Crystal & Symmetry & Functional & ΔE_mix vs. P3m1 RbKTeSe and P3m1 RbKSSe [meV/atom] \\
\hline
Rb3K3Te2SSe3 & R3 & SOGGA11 & 1.139 \\